First-principles data

WC gives Co₂NiPtAl₄ in Pmm2 an electronic density of states near the Fermi level (within about 0.2 eV) of 0.519 states/eV per atom, a spin polarization around the Fermi energy of 3.29 % and a maximum spin magnetic moment on a single atom of 0.519 μ_B.
DFT-LDA gives Pt₅CuAl₄ in P4/mmm an electronic density of states near the Fermi level (within about 0.2 eV) of 0.250 states/eV per atom.
HSE gives NiAg7 in I4/mmm an electronic density of states near the Fermi level (within about 0.2 eV) of 0.248 states/eV per atom.
optB88-vdW gives NiGa2 in P4/mmm an electronic density of states near the Fermi level (within about 0.2 eV) of 0.517 states/eV per atom and an avg. Fermi velocity vF of 6.408 10⁵ m/s.
HSE gives Ni₃Ag₃Ga₂ in Pmmm (on the lattice of Ni3Cu3Ga2) an electronic density of states near the Fermi level (within about 0.2 eV) of 0.212 states/eV per atom, a G_VRH of 94.69 GPa, a polycrystalline Young's modulus (Hill) of 257.6 GPa, a νH of 0.360, a longitudinal wave speed cL in a polycrystal of 6.189 km s⁻¹ and an aggregate shear-wave velocity VS of 2.893 km s⁻¹.
r²SCAN predicts that Sr₂WO₄ in I4/mmm (+3% biaxial strain in the (100) plane) has an electronic density of states near the Fermi level (within about 0.2 eV) of 0.297 states/eV per atom, an E(ε) − E(0) of 16.48 meV per atom and an avg. in-plane stress (+ = tension) of 6.062 GPa.
GGA-PBEsol gives In2Ga2BAs5 in R3m an electronic density of states near the Fermi level (within about 0.2 eV) of 0.043 states/eV per atom.
r²SCAN predicts that TaRhCoZn in F-43m (+1.2% biaxial strain in the (110) plane) has an electronic density of states near the Fermi level (within about 0.2 eV) of 0.416 states/eV per atom, an avg. Fermi velocity vF of 3.027 10⁵ m/s, a spin polarization around the Fermi energy of 86.25 % and a maximum spin magnetic moment on a single atom of 1.300 μ_B.
HSE predicts that NiCu₄Al₂ in R-3m (+0.8% uniaxial strain along [11-20]) has an electronic density of states near the Fermi level (within about 0.2 eV) of 0.251 states/eV per atom.
GGA-PBEsol gives Sc₂AgLi in Cmcm an electronic density of states near the Fermi level (within about 0.2 eV) of 1.086 states/eV per atom.
rev-vdW-DF2 gives Nb₄CrCuB₄ in P4/m an electronic density of states near the Fermi level (within about 0.2 eV) of 0.252 states/eV per atom.
GGA-PBEsol predicts that Pd3Cu7 in C2/m (+2.4% uniaxial strain along [001], other dimensions held) has an electronic density of states near the Fermi level (within about 0.2 eV) of 0.341 states/eV per atom, an E(ε) − E(0) of 6.052 meV per atom and a uniaxial stress σ (positive in tension) of 6.186 GPa.